amorphous In-Ga-Zn oxide (In:Ga:Zn = 1:2:1), O atom (neighbours Ga at 1.82 Å (which has 3 O), Ga at 1.87 Å (4 O), In at 2.38 Å (5 O); 2.36 Å from the defect) at an O vacancy holding one H (charge +1; as H on metal; the missing O was bonded to 1 In and 2 Ga; nearest metals Ga at 1.9 Å, In at 2.1 Å, Ga at 2.4 Å, Zn at 2.8 Å and In at 3.6 Å) | LAK ΔSCF on r²SCAN geometries (remark: not checked against measurements; a learned potential made the glass; without the cell's charged background, about 0.2 eV higher per unit of positive charge) | ΔE$_B$(O 1s) with respect to the pristine-film O average 0.78 eV
SiI$_2$N(CH$_3$)$_2$* → SiIN(CH$_3$)$_2$* + I* on Si-terminated ZrSi$_2$(021) (c < a < b) | rev-vdW-DF2 (remark: this method missed its lab check; no saddle was found on the path; the top lies below the separated reactants or products) | peak energy of the proposed reaction pathway with respect to the adsorbed reactant -0.09 eV
reaction MoH2Cp2* + O* → MoH2(cyclo[CCHCHCHCH])(Cp)* + OH* on Mo(110) | harmonic transition-state theory on optB88-vdW//rev-vdW-DF2 (remark: the same calculation in rev-vdW-DF2 missed its lab check on barriers; an adsorbate's ring lies on the surface, and has nearly left its metal) | log10 of the site-normalized forward rate constant in s⁻¹ at unit coverages, 200 °C -2.9 | log10 of the site-normalized forward rate constant in s⁻¹ at unit coverages, 300 °C -0.1 | log10 of the site-normalized forward rate constant in s⁻¹ at unit coverages, 400 °C 1.9 | base-10 logarithm of the per-site reverse rate constant in s⁻¹ at 300 °C and unit coverages 3.2
intermediate in the addition reaction CrO$_2$Cl$_2$ + NH$_3$ → Cr(NH$_2$O)(OH)Cl$_2$ in the gas phase, singlet, whose only reacting bonds are the old H-N and the new N-O | ωB97X-D3(BJ) (remark: spin-contaminated) | entropy relative to the separated reactants at 298 K and 1 bar -128.9 J/(mol K) | d(Cl–H) of the additional bond between the reactants 2.05 Å | Mayer bond order (MBO) of the additional Cl–H bond linking the reactants 0.20 | Hirshfeld partial charge summed over the first reactant's atoms -0.57 e
the gas-phase ligand exchange WOF4 + Ga(CH3)3 → WO(CH3)F3 + Ga(CH3)2F | ωB97X-D3(BJ) | ΔS‡(298 K, 1 bar) relative to separated reactants on the singlet surface -171.7 J/(mol K) | ZPVE term in the enthalpy barrier for the singlet channel with respect to infinitely separated reactants 6.5 kJ/mol
the transition state for diffusion of O into the Ru(10-11) surface, the most weakly bound atom of an adsorbed layer of 15.1 O atoms/nm² (10 per cell), with the others left on the surface, between its most stable site up to 2.15 Å deep and that 2.15 to 4.3 Å deep | rev-vdW-DF2 | max. host atom displacement (combined effect of all O in the cell) 0.58 Å | O-induced host strain energy (supercell total for all O atoms) 4.29 eV
a free-standing (100) film of 6 cation layers cut from polar orthorhombic (Pca21) Hf0.5Zr0.5O2, polar axis c, Hf and Zr in alternate planes, in-plane lattice relaxed, with areas as cut, bare, faces named by its polarization as cut | HSE06 on r²SCAN+rVV10 geometries (remark: not checked against measurements; the film left that phase as it relaxed, and what it became depends on the search) | surface excess energy per unit area relative to the parent crystal, averaged over both sides 0.861 J m⁻² | ΔE vs. bulk monoclinic (P21/c) 294.9 meV per cation
amorphous multicomponent oxide with In, Ga and Zn cations in a mole ratio of 2:1:3, O atom (bonded to 2 In, 1 Ga and 1 Zn at 1.92 to 2.19 Å), defect-free, quenched sample 3 | HSE06 on r²SCAN geometries (remark: such values missed their lab check; a learned potential made the glass) | C_Q (e²qQ/h) of ¹⁷O 1.12 MHz
W(110)-(2×1)-O surface (0.5 ML, threefold hollow sites), reaction TiCl4 → TiCl3* + Cl* (dissociative adsorption), 1.13 nm² cell | r²SCAN+rVV10 (remark: not checked against measurements) | adsorption energy before reaction, E(adsorbed) − E(separated) -1.63 eV | energy of reaction, from isolated reactants to product -2.61 eV
rutile germanium dioxide (space group P4$_2$/mnm), vanadium at the germanium position, charge 0, spin 1/2, about D2h symmetry, nucleus: V with 6 O at 1.91 to 1.92 Å, part of the defect and with the most spin | PBEsol on HSE06 geometries | spin density integrated over the atom's Voronoi cell 0.944 electrons
gaseous BH3(NH3), name: amminetrihydridoboron | binary-encounter-Bethe (BEB) theory on G0W0 levels//ωB97X-D3(BJ) (remark: not checked against measurements) | total EI cross section (12 eV) 0.316 Å² | total EI cross section (15 eV) 1.27 Å² | total EI cross section (20 eV) 2.74 Å² | total EI cross section (30 eV) 4.93 Å² | total EI cross section (50 eV) 6.53 Å² | total EI cross section (70 eV) 6.77 Å²
amorphous In-Ga-Zn oxide (In:Ga:Zn = 1:4:1), O atom (bonded to 3 Ga at 1.83 to 2.11 Å), defect-free, quenched sample 6 | r²SCAN (remark: such values missed their lab check; a learned potential made the glass) | C_Q (e²qQ/h) of ¹⁷O 4.03 MHz | asymmetry parameter of the nuclear quadrupole interaction 0.21
an extra Ni atom in amorphous Y2O3, charge +1, mean over cells | DD-PBE0 on r²SCAN geometries (remark: not checked against measurements; a learned potential made the glass; a lower path may be missing) | barrier to diffuse 10 Å from its lowest-energy site 2.44 eV
amorphous multicomponent oxide with In, Ga and Zn cations in a mole ratio of 3:2:1, nearest metal to an H on metal at an O vacancy holding two H (charge +2) | HSE06 on r²SCAN geometries (remark: such values missed their lab check; a learned potential made the glass) | arithmetic mean of the unsigned ⁷¹Ga quadrupole couplings C_Q (eQV_zz/h) at 4 such gallium sites 22.7 MHz | minimum absolute ⁷¹Ga quadrupolar coupling constant C_Q among 4 sites where that atom is Ga 17.1 MHz | largest magnitude of the ⁷¹Ga quadrupole coupling constant C_Q over 4 sites where the metal is Ga 34.1 MHz | 1σ width of the distribution of ⁷¹Ga quadrupolar coupling magnitudes C_Q over 4 sites where that atom is gallium 7.7 MHz
oxidative addition reaction RhH(PF$_3$)$_3$ + HCl → RhH$_2$Cl(PF$_3$)$_3$ in the gas phase | transition-state theory with Eckart tunneling on PW6B95-D3(BJ)//ωB97X-D3(BJ) (remark: the same calculation in ωB97M-V missed its lab check on rates; may be far slower at low pressure) | common logarithm of the high-pressure limiting rate coefficient in cm³ molecule⁻¹ s⁻¹ at 100 °C -17.3 | common logarithm of the high-pressure limiting rate coefficient in cm³ molecule⁻¹ s⁻¹ at 200 °C -16.5 | common logarithm of the high-pressure limiting rate coefficient in cm³ molecule⁻¹ s⁻¹ at 300 °C -15.9 | common logarithm of the high-pressure limiting rate coefficient in cm³ molecule⁻¹ s⁻¹ at 400 °C -15.5
product complex of the gas-phase protolysis Mo((CH3)3CN)2(N(CH3)2)2 + CH3CH(CH3)OH → Mo(CH3CH(CH3)O)((CH3)3CN)2(N(CH3)2) + HN(CH3)2, singlet | ωB97X-D3(BJ) | Mo-N internuclear distance for the bond broken in going from reactants to products 2.54 Å | Mo-N MBO (bond broken on reaction) 0.30 | H-O internuclear distance for the bond broken in going from reactants to products 2.08 Å | H-O MBO (bond broken on reaction) 0.02 | r(Mo–O) for the bond made in the reaction 1.96 Å | Mayer bond index of the Mo-O bond that the reaction creates 0.75